- NaCd4P3 (sodium cadmium phosphide) (R-3m): HSE06 with spin–orbit coupling thermopower S (undoped, T = 300 K) -819 μV K⁻¹
- Zn2InGaO5 (zinc indium gallium oxide) (P63/mmc): r2SCAN with spin–orbit coupling thermopower S (undoped, T = 900 K) -856 μV K⁻¹
- magnesium indium selenide (R-3m): HSE06 with spin–orbit coupling intrinsic Seebeck coefficient along the a axis at 600 K -792 μV K⁻¹, intrinsic S_cc(600 K) -1022 μV K⁻¹
- indium(III) selenide (P-3m1): HSE06 with spin–orbit coupling intrinsic Seebeck coefficient along the a axis at 300 K -766 μV K⁻¹, intrinsic S_cc(300 K) 64 μV K⁻¹
- ordered Na0.5Li2.5Sn2 (R3m): r2SCAN with spin–orbit coupling (remark: The undoped crystal's own electrons and holes change the coefficient by 10 μV/K or more up to 10²¹ per cm³ at 300 K, up to 10²¹ at 600 K and up to 10²¹ at 900 K, and the second set's often at heavier doping and lower temperature too. Those values, of which some even have their sign reversed, hang on the overlap, and on giving electrons and holes the same relaxation time. r2SCAN can close a real gap. HSE06 gives these bands no gap) intrinsic S_cc(900 K) 1 μV K⁻¹
- ordered HgTe0.8S0.2 (R3m): r2SCAN with spin–orbit coupling (remark: The undoped crystal's own electrons and holes change the coefficient by 10 μV/K or more up to 10¹⁹ per cm³ at 300 K, up to 10²⁰ at 600 K and up to 10²⁰ at 900 K, and the second set's often at heavier doping and lower temperature too. Those values, of which some even have their sign reversed, hang on the gap, and on giving electrons and holes the same relaxation time. r2SCAN usually makes a gap too narrow) intrinsic Seebeck coefficient along the a axis at 600 K 3 μV K⁻¹, intrinsic S_cc(300 K) -54 μV K⁻¹, intrinsic S_cc(600 K) -55 μV K⁻¹, intrinsic S_cc(900 K) -31 μV K⁻¹
- 2H-molybdenum disulfide (P63/mmc): r2SCAN with spin–orbit coupling (remark: The undoped crystal's own electrons and holes change the coefficient by 10 μV/K or more up to 10¹⁸ per cm³ at 900 K, and the second set's often at heavier doping and lower temperature too. Those values hang on the gap, and on giving electrons and holes the same relaxation time. r2SCAN usually makes a gap too narrow. HSE06 gives these bands a gap of 1.42 eV) thermopower S (undoped, T = 600 K) -67 μV K⁻¹, thermopower S (undoped, T = 900 K) -22 μV K⁻¹